hybrid DFT (HSE06) predicts that rhombohedral FeAl3O6 (R3) (temperature: 300) (remark: without scattering by spins) has a lattice thermal conductivity in its best direction at 300 K by the Boltzmann equation in HSE06 of 18.27 W/(m K), a mean lattice thermal conductivity with one isotope of each element at 300 K by the Boltzmann equation in HSE06 of 18.02 W/(m K), a lattice thermal conductivity along a at 300 K by the Boltzmann equation in HSE06 of 17.83 W/(m K), a lattice thermal conductivity along b at 300 K by the Boltzmann equation in HSE06 of 17.83 W/(m K) and a lattice thermal conductivity along c at 300 K by the Boltzmann equation in HSE06 of 18.27 W/(m K).
hybrid DFT (HSE06) predicts that orthorhombic TiPo2O6 (Aea2) has a theoretical band gap of 3.94 eV.
r2SCAN+rVV10 gives tetragonal MgGa2SiAs4 (I-4) a volume of 22.9 Å³ per atom.
r2SCAN+U gives CsVO3 (Pbcm) a density of 3.96 g/cm³ and an energy above competing phases of -23 meV/atom.
vdW-DF3-opt2 gives Li2Ba2GeSbS2 (P-4m2) a density of 4.68 g/cm³, an energy above competing phases of 92 meV/atom and a states at Fermi level of 0.39 per eV per atom.
r2SCAN0 gives triclinic Cs2RbBa2W2O8(AsO4) (P-1) a volume of 21.4 Å³ per atom.
r2SCAN+rVV10 predicts that rhombohedral ZnGaAl2 (R3m) has a formation energy of 0.04 eV per atom.
DFT (r2SCAN) predicts that rhombohedral YAl(BO3)2 (R-3) (temperature: 300) has a lattice thermal conductivity along c at 300 K by the Boltzmann equation in r2SCAN of 9.89 W/(m K).
DFT (r2SCAN) predicts that orthorhombic ScPtAl (Cmcm) has a resistivity at 300 K of a square wire 8 nm wide in r2SCAN of 39.1 μΩ cm.
AMSET without the carriers' screening of phonons (r2SCAN's bands fitted to HSE06's, with spin-orbit coupling) gives La3Cu3Bi4 (I-43d) (temperature: 300, bands: hse06, carriers: holes, doping: 19) a Seebeck coefficient with 10¹⁹ holes per cm³ at 300 K by AMSET of 327 μV/K, a peak power factor with holes at 300 K by AMSET of 68.7 μW/(cm K²), a peak power factor with holes at 300 K by AMSET along the best axis of 68.7 μW/(cm K²), a ratio of the best axis's peak power factor with holes at 300 K by AMSET to the worst axis's at that doping of 1.0 and a peak figure of merit with holes at 300 K for an assumed lattice of 1.00.
r2SCAN+U predicts that monoclinic La3Ni2TaO9 (P21/c) has a theoretical least direct gap of 3.82 eV.
DFT (r2SCAN) predicts that tetragonal Nb3Tc4Ga2 (I4/mmm) has a formation energy of -0.37 eV per atom.
r2SCAN+rVV10 gives the (01-13) surface of SnTe2 (P-3m1) a surface energy of 0.28 J/m².
DFT (r2SCAN) predicts that monoclinic Sc6S5 (C2/m) has a volume of 18.7 Å³ per atom.
DFT (r2SCAN) predicts that the (21-31) surface of TiNb3O6 (R-3) has a surface energy of 1.15 J/m².
DFT (r2SCAN) gives orthorhombic NbMnB4 (Immm) a density of 5.94 g/cm³, an energy above competing phases of 68 meV/atom, a cohesive energy of 6.24 eV/atom and a states at Fermi level of 0.26 per eV per atom.